Q: What does MGGAC give for ScOs2Ge2 [I4/mmm]?
A: The density of states N(E) averaged over approximately E_F ± 0.2 eV is 0.689 states/eV per atom.

Task: estimate the DFT-PBEsol result for perovskite-type CMn4 (uniaxially strained by +3.6% along [001]) (remark: doubtful).
Answer: density of states N(E) averaged over approximately E_F ± 0.2 eV 0.831 states/eV per atom, largest single-site spin moment (m_max) 3.234 Bohr magnetons, magnetocrystalline anisotropy energy E_MCA (positive favors an easy axis) -0.017 meV/atom, magneto-crystalline anisotropy energy (MAE) per volume (positive values favour an easy axis) -0.251 MJ/m³, orbital moment of the most magnetic element 0.021 Bohr magnetons and energy relative to the unstrained structure 19.27 meV/atom

Task: estimate the DFT (LDA) result for CaPb3 [Pm-3m] (remark: doubtful).
Answer: density of states N(E) averaged over approximately E_F ± 0.2 eV 0.474 states/eV per atom and mean magnitude of the group velocity on the Fermi surface 4.856 10⁵ m/s

Task: estimate the DFT-r2SCAN result for GaPd [Pm-3m].
Answer: density of states N(E) averaged over approximately E_F ± 0.2 eV 0.325 states/eV per atom, mean magnitude of the group velocity on the Fermi surface 9.217 10⁵ m/s, G_Hill 29.12 GPa, Hill-averaged Young's modulus 82.18 GPa, single-crystal elastic constant C11 174.2 GPa and single-crystal elastic constant C12 143.4 GPa

Task: estimate the DFT-HSE06 result for Co2Ag3Al3 [P4/mmm] (at 10 GPa).
Answer: density of states N(E) averaged over approximately E_F ± 0.2 eV 0.252 states/eV per atom, spin polarization near the Fermi level -13.92 % and largest single-site spin moment (m_max) 1.493 Bohr magnetons

Task: estimate the DFT-r2SCAN result for As2BIn2P [Imm2].
Answer: density of states N(E) averaged over approximately E_F ± 0.2 eV 0.031 states/eV per atom

Task: estimate the DFT (LDA) result for Ag3Au3O4 [R-3m] (uniaxially strained by +1.2% along [0001]).
Answer: density of states N(E) averaged over approximately E_F ± 0.2 eV 0.739 states/eV per atom

Q: What does DFT-PBEsol give for MnP-type PdSi [Pnma] (+2.25% strain along [010], no Poisson relaxation)?
A: The density of states N(E) averaged over approximately E_F ± 0.2 eV is 0.234 states/eV per atom, the energy relative to the unstrained structure is 4.567 meV/atom and the stress along the uniaxial loading direction (positive for tension) is 4.448 GPa.

Task: estimate the DFT-r2SCAN result for AlMoNiTa [F-43m].
Answer: density of states N(E) averaged over approximately E_F ± 0.2 eV 0.343 states/eV per atom and mean magnitude of the group velocity on the Fermi surface 2.244 10⁵ m/s

Q: What does DFT-r2SCAN give for Mg4Pt2GaSn [P-6m2] (+1% uniaxial strain along [1-100])?
A: The density of states N(E) averaged over approximately E_F ± 0.2 eV is 0.167 states/eV per atom, the energy relative to the unstrained structure is 0.637 meV/atom and the stress along the uniaxial loading direction (positive for tension) is 1.072 GPa.

Task: estimate the DFT-HSE06 result for As2SrTl2 [R-3m].
Answer: density of states N(E) averaged over approximately E_F ± 0.2 eV 0.029 states/eV per atom

Task: estimate the DFT-PBEsol result for SnZn6 [R-3m].
Answer: density of states N(E) averaged over approximately E_F ± 0.2 eV 0.293 states/eV per atom